Compound & Space group & Method & Result \\
\hline
LaScPt2Ge2 & #164 & HSE06 & mean density of states in a window of roughly ±0.2 eV centred on EF 0.254 states/eV per atom; GH 57.82 GPa; polycrystalline Young's modulus (Hill) 150.0 GPa; single-crystal elastic constant C11 247.9 GPa; single-crystal elastic constant C12 121.3 GPa; single-crystal elastic constant C13 59.44 GPa \\
IrPt & #141 & rev-vdW-DF2 & mean density of states in a window of roughly ±0.2 eV centred on EF 1.218 states/eV per atom; avg. Fermi velocity vF 4.278 10⁵ m/s \\